{"compound": "InPO4", "space_group": "No. 82", "system": "neutral vacant P site, 30-atom simulation cell", "observed": "undoped InPO4 (Cmcm): band gap 3.8 eV", "method": "PBEsol", "calculated maximum gap around the Fermi energy [eV]": 1.664, "calculated highest occupied to lowest unoccupied eigenvalue gap [eV]": 0.081}
{"compound": "SrGe2I6", "system": "neutral Ge on the I site (next to 1 Ge and 2 Sr) in a sheet, 27-atom simulation cell", "method": "LDA", "calculated maximum gap around the Fermi energy [eV]": 0.562, "calculated highest occupied to lowest unoccupied eigenvalue gap [eV]": 0.178}